{"compound": "BaMg10Al2", "space_group": "Fmmm", "system": "(010) surface", "method": "r2SCAN", "surface energy γ [J m⁻²]": 0.78}
{"compound": "monoclinic Cu2CdGeSe2S2", "space_group": "C2, #5", "method": "HSE06", "calculated Eg^dir [eV]": 1.20, "calculated electronic band gap Eg with SOC included [eV]": 1.17}
{"compound": "beta-silver gallium oxide", "system": "(210)-oriented surface", "method": "r2SCAN", "remark": "may be polar", "surface energy γ [J m⁻²]": 1.03}
{"compound": "La2HgO2S2", "space_group": "P42/nmc", "system": "(103) surface", "method": "r2SCAN", "remark": "perhaps lowered by a distortion", "surface energy γ [J m⁻²]": 0.52}